Q: What does PBEsol on HSE06 geometries give for substitutional arsenic on the hafnium site in monoclinic hafnium oxide (P2_1/c) (charge 0, spin 1/2, about C1 symmetry, nucleus: Hf with 7 O at 2.03 to 2.24 Å, 3.69 Å from the atom with the most spin) (remark: this charge is never the stable one; the isotropic part lacks core polarization)?
A: The isotropic ¹⁷⁷Hf hyperfine coupling a is 11.4 MHz and the axial ¹⁷⁷Hf hyperfine coupling b (A∥ = a + 2b) is 1.50 MHz.